| compound | system | method | remark | result |
|---|---|---|---|---|
| O vacancy with added H and F near the interface of amorphous HfO2 on amorphous InGaZnO4 | 0.0 Å into the amorphous HfO2 from interface 1 | hybrid DFT (HSE06) | one site in one model; one charge is only metastable; this method missed its lab check | thermodynamic transition level ε(+2/0) relative to the valence band maximum of amorphous InGaZnO4 4.10 eV |
| oxygen vacancy with incorporated selenium near the interface between amorphous SiO2 and the amorphous InGaZnO4 beneath it | 0.8 Å into the amorphous InGaZnO4 from interface 1 | HISS | one site in one model; a metastable level in HSE06; the same calculation in HSE06 missed its lab check | thermodynamic transition level ε(+1/0) relative to the valence band maximum of amorphous InGaZnO4 2.24 eV |
| an O vacancy with added N near the interface of amorphous Al2O3 on amorphous InGaZnO4 | 6.4 Å into the amorphous InGaZnO4 from interface 1 | TASK | one site in one model; a metastable level in HSE06; the glass itself may hold the carrier; the passivant doesn't stay bonded at the defect; includes a wider rearrangement of the stack; an unsure charge correction; its depth differs with its charge; the same calculation in HSE06 missed its lab check | thermodynamic transition level ε(+5/+4) relative to the valence band maximum of amorphous InGaZnO4 0.27 eV |